Calculated properties

formula; symmetry; case; theory; remark; isotropic ¹⁷⁷Hf hyperfine coupling a [MHz]; axial ¹⁷⁷Hf hyperfine coupling b (A∥ = a + 2b) [MHz]
o-HfO2; Pca2_1; Zr_Hf–F_O center, charge 0, spin 1/2, on the O site with 3 Hf at a mean 2.10 Å, about C1 symmetry, nucleus: Hf with 7 O at 2.04 to 2.26 Å, 3.48 Å from the atom with the most spin; PBEsol on HSE06 geometries; "hardly checked against measurements for such a metal; the electron may be partly the host's own; the isotropic part lacks core polarization"; 7.22; -0.28
zircon-type HfSiO4; -; Ti_Hf–F_O center, charge -1, spin 1, about Cs symmetry, nucleus: Hf with 8 O at 2.10 to 2.31 Å, 3.55 Å from the atom with the most spin; PBEsol on HSE06 geometries; "hardly checked against measurements for such a metal; the isotropic part lacks core polarization"; 9.16; -0.20
HfZrO4; Pc; W_Hf–Al_Zr center, polar orthorhombic phase, Hf and Zr in alternate (001) planes, charge +2, spin 1/2, about C1 symmetry, nucleus: Hf with 7 O at 2.00 to 2.31 Å, 2.28 Å from the atom with the most spin; HSE06 hybrid DFT; the isotropic part lacks core polarization; -11.2; -0.36